Calculated properties

InGaZnO₄ (IGZO) (P2/m, No. 10), substitutional nitrogen on the oxygen site next to an indium vacancy, ordered cation distribution, stable (not metastable) configuration for each charge state; DD-r2SCAN (remark: the supercell may bias an open shell's anisotropy; not checked against measurements); lowest principal elastic dipole moment at charge 0 (positive sign: defect expands the lattice): -0.9 eV; intermediate principal elastic dipole component, charge 0 (sign convention: positive = expansive): 5.7 eV; elastic dipole tensor, max. principal value (q = 0, > 0 for expansion): 15.3 eV
4H-SiC (P63mc), Cl on C's site, in its lowest form at each charge; DD-r2SCAN (remark: the spin is unsure; not checked against measurements); lowest principal elastic dipole moment at charge +1 and EF = Ev (positive sign: defect expands the lattice): 12.1 eV; middle principal elastic dipole moment at charge +1, Fermi level at VBM (sign convention: positive expands the crystal): 17.5 eV; P_max(q = +1, EF = E_VBM), largest eigenvalue of the elastic dipole tensor (positive = expansion): 22.3 eV